DFT results

r²SCAN+rVV10 gives the reaction HfCp(OMe)3 → C8H13HfO3* + H* (by C-H scission; HfCp(OMe)3 = (cyclopentadienyl)trimethoxohafnium) at a full inhibitor layer of bis(dimethylamino)dimethylsilane (bound by SiMe2(NMe2)2 → SiC6H17N2* + ½ H2; 1.9 per nm²), less one molecule per cell, on bare Ru(0001) (1.57 nm² cell) a Bader charge of the reacting Ru atom at the transition state of 0.06 e, a Bader charge of the reacting C atom at the transition state of -0.45 e and a Bader charge of the reacting H atom at the transition state of -0.03 e.